First-principles data

Formula	Symmetry	Case	Theory	ΔH_f [eV/atom]	observed
Nd2Zr3N3	P4/mmm, #123	-	r2SCAN	-1.15	-
CaAl2TaS6	P-1, #2	-	r2SCAN	-1.42	-
AgScF6	Fm-3m, #225	-	r2SCAN	-2.63	-
HgThMoSe6	P1, #1	-	r2SCAN+rVV10	-0.96	-
Sc2S5	C2, #5	-	r2SCAN+rVV10	-1.53	-
CoB	Pnma, #62	-	r2SCAN	-0.29	-
YRhWO6	P2_1/c, #14	-	r2SCAN	-2.36	-
GaSbO4	I4_1md, #109	no spin	r2SCAN	-1.80	-
Sc2O3	Pnma	no spin	r2SCAN	-3.78	Sc2O3 (C-type (bcc), Ia-3): formation enthalpy = -1909 kJ/mol (298.15 K)
Nb2Te5	Pnma, #62	-	r2SCAN+rVV10	-0.48	-
ScBO3	Cmcm, #63	-	r2SCAN	-3.24	-
Mn2SiO4 olivine	-	-	r2SCAN+U	-2.53	formation enthalpy = -1730.9 kJ/mol (orthorhombic, 298 K)